DFT results

intermetallic AgTaPt2 [Pmm2, orthorhombic] by PBEsol (remark: without LO-TO splitting) -> highest zone-center phonon frequency 195 cm-1
CsCl-type InRh [Pm-3m, cubic] by LDA (remark: without LO-TO splitting) -> highest zone-center phonon frequency 184 cm-1
AgSbSn [Amm2, orthorhombic] by PBEsol (remark: without LO-TO splitting) -> highest zone-center phonon frequency 110 cm-1
strontium platinum germanide SrPtGe3 [I4mm, tetragonal], at 5 GPa by PBEsol (remark: without LO-TO splitting) -> highest zone-center phonon frequency 252 cm-1
intermetallic TaNi4Ga [F-43m, cubic] by PET-OMat-S (machine-learned potential) (remark: without LO-TO splitting) -> highest zone-center phonon frequency 418 cm-1
intermetallic CaLa2Ru [P4/mmm, tetragonal] by HSE06 (remark: without LO-TO splitting) -> highest zone-center phonon frequency 144 cm-1
NiAs-type PdTe, +2.4% biaxial strain in the (10-10) plane by PBEsol (remark: without LO-TO splitting) -> highest zone-center phonon frequency 165 cm-1
intermetallic V3Mo5 [Im-3m, cubic] by r²SCAN (remark: without LO-TO splitting) -> highest zone-center phonon frequency 299 cm-1